First-principles data

Hf2SnGeO8 in Cmm2, neutral Sn-on-Ge antisite, 48-atom cell
functional: DD-r2SCANH+SOC
calculated widest gap near the Fermi level: 5.556 eV
calculated gap between filled and empty levels: 5.556 eV

In2Ga3AlAs6 in P2, neutral In vacancy, 24-atom cell
functional: WC
calculated widest gap near the Fermi level: 0.231 eV
calculated gap between filled and empty levels: 0.000 eV